compound & symmetry & system & functional & interaction parameter [eV per shared site] & net spin moment [μB/atom] \\
\hline
Gd$_{0.125}$Bi$_{0.875}$VO$_4$ & I4$_1$/amd, tetragonal & disordered solid solution & r²SCAN & 0.026 & 0.00 \\